Calculated properties

Crystal & Symmetry & System & Method & Result \\
\hline
CdSn3O4 & I4mm & under an applied pressure of 2 GPa & HSE06+D3 & volumetric strain -4.435 % \\
FeSe & P63/mmc & - & GGA-PBEsol & net magnetization 0.93 Bohr magnetons per atom \\